First-principles data

compound, symmetry, case, theory, remark, result
monoclinic gallium(III) oxide, -, "cobalt-for-gallium substitution, Ga site with 6 O ligands, mean bond length 2.00 Å, net spin moment 2 μB when the charge is 0 and 3 μB when it is -1, metastable geometry at charge 0", HISS, a lower electronic state was found; such values missed their lab check, "vertical luminescence energy for conduction-band electron capture, initial defect charge 0 1.53 eV; vertical absorption energy for exciting an electron from the defect at charge -1 to the conduction band 4.21 eV"
monoclinic InGaZnO4 (IGZO), P2/m, "silicon-for-gallium substitution neighboring a missing indium atom, ordered cation arrangement, at the In site with 6 O nearest neighbours, mean distance 2.19 Å, net magnetization 2 μB in charge state 0 and 1 μB in charge state -1", DFT (r2SCAN), one charge is never the lowest (negative U); the same atoms are lower as another defect; such energies were too low in their lab check, "vertical luminescence energy for conduction-band electron capture, initial defect charge 0 1.16 eV; vertical absorption energy for exciting a valence band electron to the defect at charge 0 0.63 eV"
rhombohedral LAO, -, "vanadium-for-aluminum substitution, total magnetization (μB): 1 for q = +1, 2 for q = 0", DD-r²SCAN, such values missed their lab check, "vertical luminescence energy for conduction-band electron capture, initial defect charge +1 2.19 eV; vertical absorption energy for exciting an electron from the defect at charge 0 to the conduction band 4.33 eV; vertical emission energy for radiative hole capture at charge state 0 1.91 eV; vertical absorption energy for exciting a valence band electron to the defect at charge +1 4.05 eV"
HfZrO4, Pc, "W on Hf's site next to interstitial H, net spin 2 μB at charge +1 and 1 μB at charge 0, in a metastable form at charge +1", hybrid DFT (HSE06), a lower electronic state was found; the host also self-traps holes; such energies were too low in their lab check, vertical emission energy for radiative hole capture at charge state 0 0.56 eV
monoclinic zirconium dioxide, -, "platinum-for-zirconium substitution, total magnetization (μB): 0 for q = 0, 1 for q = -1", DD-r²SCAN, one charge is never the lowest (negative U); the host also self-traps holes; such values missed their lab check, vertical emission energy for radiative hole capture at charge state -1 2.07 eV; vertical absorption energy for exciting a valence band electron to the defect at charge 0 5.08 eV
β-silicon nitride, -, "boron-for-silicon substitution neighboring a carbon-for-silicon substitution, total magnetization (μB): 1 for q = 0, 0 for q = -1, metastable minimum for q = 0", DFT (r2SCAN), the pair isn't bound at some charges; such energies were too low in their lab check, "vertical luminescence energy for conduction-band electron capture, initial defect charge 0 3.97 eV; vertical absorption energy for exciting a valence band electron to the defect at charge 0 1.02 eV"
m-hafnia, -, "titanium-for-hafnium substitution neighboring interstitial nitrogen, total magnetization (μB): 0 for q = -1, 1 for q = -2, metastable minimum for q = -1", DFT (r2SCAN), one charge is never the lowest (negative U); the host also self-traps holes; such energies were too low in their lab check, vertical emission energy for radiative hole capture at charge state -2 2.72 eV; vertical absorption energy for exciting a valence band electron to the defect at charge -1 4.40 eV
zinc-blende boron nitride, -, "nickel-for-boron substitution, total magnetization (μB): 3 for q = 0, 2 for q = -1", HISS, such values missed their lab check, "vertical luminescence energy for conduction-band electron capture, initial defect charge 0 3.25 eV; vertical absorption energy for exciting an electron from the defect at charge -1 to the conduction band 4.24 eV; vertical emission energy for radiative hole capture at charge state -1 2.41 eV; vertical absorption energy for exciting a valence band electron to the defect at charge 0 3.40 eV"
alpha-quartz silicon dioxide, -, "interstitial boron, total magnetization (μB): 1 for q = +2, 0 for q = +1, metastable minimum for q = +1", DD-r²SCAN, one charge is never the lowest (negative U); such values missed their lab check, "vertical luminescence energy for conduction-band electron capture, initial defect charge +2 2.48 eV; vertical absorption energy for exciting an electron from the defect at charge +1 to the conduction band 8.36 eV; vertical emission energy for radiative hole capture at charge state +1 2.22 eV; vertical absorption energy for exciting a valence band electron to the defect at charge +2 8.10 eV"
zinc-blende SiGe, -, "carbon-for-silicon substitution neighboring interstitial hydrogen, ordered-alloy cell, N↑ − N↓ equivalent to 0 μB with defect charge +1 and 1 μB with defect charge 0", DD-r²SCAN, the same atoms are lower as another defect; such values missed their lab check, "vertical luminescence energy for conduction-band electron capture, initial defect charge +1 0.92 eV; vertical absorption energy for exciting a valence band electron to the defect at charge +1 0.17 eV"
hexagonal La2O3, P-3m1, "N on O's site, net spin 0 μB at charge +7 and 1 μB at charge +6, in a metastable form at charge +6", DFT (r2SCAN), it has rearranged away from the named sites; one charge is never the lowest (negative U); an unsure charge correction; the host also self-traps holes; such energies were too low in their lab check, vertical emission energy for radiative hole capture at charge state +6 1.85 eV; vertical absorption energy for exciting a valence band electron to the defect at charge +7 3.88 eV
diamond cubic Si, Fd-3m, "Al on Si's site next to B on Si's site, net spin 1 μB at charge -1 and 0 μB at charge -2", DD-r²SCAN, the pair isn't bound at some charges; such values missed their lab check, "vertical luminescence energy for conduction-band electron capture, initial defect charge -1 0.53 eV; vertical absorption energy for exciting a valence band electron to the defect at charge -1 0.62 eV"
w-aluminum nitride, -, "gallium-for-aluminum substitution neighboring a missing nitrogen atom, total magnetization (μB): 1 for q = +2, 0 for q = +1", HISS, such values missed their lab check, "vertical luminescence energy for conduction-band electron capture, initial defect charge +2 3.95 eV; vertical absorption energy for exciting an electron from the defect at charge +1 to the conduction band 6.42 eV; vertical emission energy for radiative hole capture at charge state +1 0.20 eV; vertical absorption energy for exciting a valence band electron to the defect at charge +2 2.67 eV"
hexagonal gallium(III) nitride, -, "silicon-for-gallium substitution neighboring a missing gallium atom, total magnetization (μB): 2 for q = 0, 1 for q = -1", hybrid DFT (HSE06), the spin is unsure; such energies were too low in their lab check, "vertical luminescence energy for conduction-band electron capture, initial defect charge 0 1.17 eV; vertical absorption energy for exciting an electron from the defect at charge -1 to the conduction band 2.25 eV; vertical emission energy for radiative hole capture at charge state -1 0.96 eV; vertical absorption energy for exciting a valence band electron to the defect at charge 0 2.05 eV"
cubic diamond (carbon), -, "magnesium substitutional, total magnetization (μB): 3 for q = +1, 2 for q = 0", DD-r²SCAN, such values missed their lab check, "vertical luminescence energy for conduction-band electron capture, initial defect charge +1 3.96 eV; vertical absorption energy for exciting an electron from the defect at charge 0 to the conduction band 4.30 eV; vertical emission energy for radiative hole capture at charge state 0 1.29 eV; vertical absorption energy for exciting a valence band electron to the defect at charge +1 1.63 eV"
cubic boron arsenide, F-43m, "bismuth-for-boron substitution, total magnetization (μB): 1 for q = +1, 0 for q = 0", DD-r²SCAN, such values missed their lab check, "vertical luminescence energy for conduction-band electron capture, initial defect charge +1 0.71 eV; vertical absorption energy for exciting an electron from the defect at charge 0 to the conduction band 1.00 eV; vertical emission energy for radiative hole capture at charge state 0 0.88 eV; vertical absorption energy for exciting a valence band electron to the defect at charge +1 1.17 eV"
bixbyite indium(III) oxide, -, "silver-for-indium substitution, In site with 6 O ligands, mean bond length 2.18 Å, net spin moment 1 μB when the charge is +1 and 0 μB when it is 0, metastable geometry at charge 0", DFT (r2SCAN), a lower electronic state was found; such energies were too low in their lab check, "vertical luminescence energy for conduction-band electron capture, initial defect charge +1 0.14 eV; vertical absorption energy for exciting an electron from the defect at charge 0 to the conduction band 1.62 eV"
HfSiO4, I41/amd, "Bi on Hf's site, net spin 1 μB at charge 0 and 0 μB at charge -1", DFT (r2SCAN), such energies were too low in their lab check, "vertical luminescence energy for conduction-band electron capture, initial defect charge 0 3.71 eV; vertical absorption energy for exciting an electron from the defect at charge -1 to the conduction band 5.38 eV; vertical emission energy for radiative hole capture at charge state -1 0.62 eV; vertical absorption energy for exciting a valence band electron to the defect at charge 0 2.29 eV"
4H-silicon carbide, -, "phosphorus-for-silicon substitution neighboring a missing carbon atom, C(k) and Si(k) sites, spin moment 0 μB in the +1 charge state and 1 μB in the 0 charge state, with the +1 state in a metastable geometry", hybrid DFT (HSE06), such energies were too low in their lab check, "vertical luminescence energy for conduction-band electron capture, initial defect charge +1 0.56 eV; vertical absorption energy for exciting an electron from the defect at charge 0 to the conduction band 1.61 eV; vertical emission energy for radiative hole capture at charge state 0 1.53 eV; vertical absorption energy for exciting a valence band electron to the defect at charge +1 2.58 eV"
sphalerite-type cadmium telluride, -, "rhenium-for-cadmium substitution, total magnetization (μB): 1 for q = +2, 0 for q = +1", HISS, such values missed their lab check, "vertical luminescence energy for conduction-band electron capture, initial defect charge +2 1.31 eV; vertical absorption energy for exciting an electron from the defect at charge +1 to the conduction band 1.73 eV; vertical emission energy for radiative hole capture at charge state +1 0.12 eV; vertical absorption energy for exciting a valence band electron to the defect at charge +2 0.54 eV"
anatase TiO2, I41/amd, "Mg on Ti's site, net spin 1 μB at charge +1 and 0 μB at charge 0", DD-r²SCAN, the same atoms are lower as another defect; such values missed their lab check, "vertical luminescence energy for conduction-band electron capture, initial defect charge +1 1.38 eV"
alpha-Al2O3, R-3c, "interstitial N, net spin 1 μB at charge 0 and 0 μB at charge -1, in a metastable form at charge -1", HISS, such values missed their lab check, "vertical luminescence energy for conduction-band electron capture, initial defect charge 0 3.16 eV; vertical absorption energy for exciting an electron from the defect at charge -1 to the conduction band 6.64 eV; vertical emission energy for radiative hole capture at charge state -1 2.81 eV; vertical absorption energy for exciting a valence band electron to the defect at charge 0 6.28 eV"
cubic yttria, -, "tin-for-yttrium substitution, at the Y site with 6 O neighbors (average distance 2.28 Å), spin moment 0 μB in the -1 charge state and 1 μB in the -2 charge state", DFT (r2SCAN), one charge is never the lowest (negative U); the host also self-traps holes; such energies were too low in their lab check, vertical emission energy for radiative hole capture at charge state -2 3.27 eV
orthorhombic Si2N2O (disilicon dinitride oxide), Cmc2_1, "chromium-for-silicon substitution, total magnetization (μB): 2 for q = 0, 3 for q = -1", HISS, such values missed their lab check, "vertical luminescence energy for conduction-band electron capture, initial defect charge 0 2.74 eV; vertical absorption energy for exciting an electron from the defect at charge -1 to the conduction band 5.24 eV; vertical emission energy for radiative hole capture at charge state -1 2.19 eV; vertical absorption energy for exciting a valence band electron to the defect at charge 0 4.69 eV"
zinc-blende GaP, F-43m, "Pt on Ga's site, net spin 1 μB at charge 0 and 0 μB at charge -1", DD-r²SCAN, the spin is unsure; a lower electronic state was found; such values missed their lab check, "vertical luminescence energy for conduction-band electron capture, initial defect charge 0 1.20 eV; vertical absorption energy for exciting an electron from the defect at charge -1 to the conduction band 1.60 eV; vertical emission energy for radiative hole capture at charge state -1 0.76 eV; vertical absorption energy for exciting a valence band electron to the defect at charge 0 1.15 eV"
tetragonal germania, -, "gold-for-germanium substitution, total magnetization (μB): 0 for q = +1, 1 for q = 0, metastable minimum for q = 0", DD-r²SCAN, such values missed their lab check, "vertical luminescence energy for conduction-band electron capture, initial defect charge +1 1.37 eV; vertical absorption energy for exciting an electron from the defect at charge 0 to the conduction band 3.74 eV; vertical emission energy for radiative hole capture at charge state 0 1.26 eV; vertical absorption energy for exciting a valence band electron to the defect at charge +1 3.63 eV"